Computed values

Crystal & Space group & Case & Method & Remark & Result \\
\hline
Ti3MoCu2 & P4/mmm & - & DFT-PBEsol & - & lowest optical phonon at the zone centre (negative if imaginary) 98.06 cm⁻¹ \\
CoPdSi & P4/nmm & - & DFT-HSE06 & - & density of states within about 0.4 eV of the Fermi level 0.382 states/eV per atom \\
GeBi$_{2}$S$_{2}$Te$_{2}$ & R3m & - & rVV10 & - & volume 29.6 Å³ per atom \\
InGaAl2P4 & P-42m & - & DFT (LDA) & doubtful: it includes the strain energy of another functional's geometry & energy of formation -0.44 eV per atom \\
MgPtPdGa & Pmmm & - & MACE-MPA-0 (machine-learned potential) & - & shear modulus (Hill average) 48.38 GPa; Young's modulus (Hill average) 129.3 GPa; Poisson's ratio (Hill average) 0.337; longitudinal speed of sound in a polycrystal 4.272 km/s; transverse speed of sound in a polycrystal 2.119 km/s; elastic Debye temperature 285.6 K \\
CdBeZn$_{2}$S$_{4}$ & R3m & - & DFT-PBEsol & - & lowest optical phonon at the zone centre (negative if imaginary) 41.63 cm⁻¹; mean electronic relative permittivity 6.003; lattice thermal conductivity across the c axis at 300 K 8.985 W/(m K); long-wavelength refractive index (mean over directions) 2.450 \\
FeAs$_{2}$ & Pnnm & at 8 GPa & DFT-PBEsol & - & shear modulus (Hill average) 136.8 GPa; Young's modulus (Hill average) 333.0 GPa; Poisson's ratio (Hill average) 0.218; longitudinal speed of sound in a polycrystal 6.838 km/s; transverse speed of sound in a polycrystal 4.108 km/s \\
MgAg2SnTe4 & P-42m & - & r2SCAN0 & - & volume 33.2 Å³ per atom \\